## Sn2S2TeSe (Pmc21)
HSE06+D3(BJ) results
remark: doubtful: it includes the strain energy of another functional's geometry
ΔE$_{mix}$ vs. Pmc21 SnSSe and Pmc21 SnSTe: 13.73 meV/atom